Computed values

Calculations on TiPtZn (space group P-3m1, #164) with MACE-MPA-0 (machine-learned potential) yield a volume of 16 Å³ per atom.
With r2SCAN meta-GGA, we obtain for RbLi2BiBr3Cl3 (space group P1, #1) a lowest optical phonon at the zone centre (negative if imaginary) of 38.02 cm⁻¹, a mean electronic relative permittivity of 2.927 and a long-wavelength refractive index (mean over directions) of 1.711.
Calculations on Fe3PbGe2 (space group P-6m2) (on the lattice of Fe3Sn2Pb) with PBEsol+SOC yield a density of states within about 0.2 eV of the Fermi level of 0.671 states/eV per atom, a largest spin moment on one atom of 2.478 μB and a largest orbital moment on one atom, in size of 0.079 μB.
Calculations on Cu2SiO3 (space group Cmc21, #36) ((100) plane strained biaxially by +1.6%) with HSE06+D3(BJ) yield a computed band gap of 2.7 eV.